DFT results

HfTaTe₄ (No. 12) by r2SCAN+rVV10 -> average QTAIM atomic volume of Hf 14.6 Å^3, average QTAIM atomic volume of Ta 16.1 Å^3, average QTAIM atomic volume of Te 35.6 Å^3
HfZr₂NiAu₂Al₃ (No. 38) by r2SCAN meta-GGA -> average interband dielectric loss factor ε″ over the 800–2500 nm band 40
La₂MgAu₃Sn₄ (No. 115) by r2SCAN meta-GGA -> V/N 25 Å3/atom
WMnPt₆ (No. 123) by r2SCAN meta-GGA -> bandgap calculated with spin–orbit coupling (SOC) 0.00 eV
Ni2B (Fm-3m) by r2SCAN meta-GGA -> imaginary part of the interband dielectric function at 3 eV 13, imaginary part of the interband dielectric function at 5 eV 10
Ca₂InGa₃Al₄ (No. 115) by r2SCAN meta-GGA -> In quadrupolar coupling magnitude 179 MHz, highest pure quadrupole resonance frequency of indium 29.9 MHz
SrIn₄S₇ (No. 59) by r2SCAN+rVV10 -> shortest In–S distance 2.44 Å, shortest Sr–S distance 3.03 Å
Ba2RuH6 (Fm-3m) by r2SCAN meta-GGA -> electron density-of-states effective mass 3.8 m₀, conduction-band effective DOS at 300 K 1.8e+20 per cm³, ΔE to next CB 0.64 eV, hole effective mass 6.2 m₀, hole DOS effective mass 12 m₀, hole effective density of states (Nv) at 300 K 1.1e+21 per cm³
Pu5Si3 (I4/mcm) by r2SCAN meta-GGA -> imaginary part of the interband dielectric function at 0.5 eV 29, imaginary part of the interband dielectric function at 0.75 eV 30, imaginary part of the interband dielectric function at 1 eV 28, imaginary part of the interband dielectric function at 1.25 eV 28, imaginary part of the interband dielectric function at 1.5 eV 25, imaginary part of the interband dielectric function at 2 eV 20
PrNi₅ (No. 191) by r2SCAN meta-GGA -> CIE 1976 lightness 83, a* -1, b* value 3, chroma in the CIE L*a*b* colour space 3
SrGa2P2 (P21/c) by r2SCAN shifted to the HSE06 gap -> RI at 589 nm (almost normal to the bc plane) 3.60, n at 589 nm along the indicatrix axis 5° from the crystallographic c axis 3.96, refractive index along the b axis at 589 nm 4.21
KBaMoF6 (P-31c) by HSE06 hybrid DFT -> computed VBM–CBM gap 4.1 eV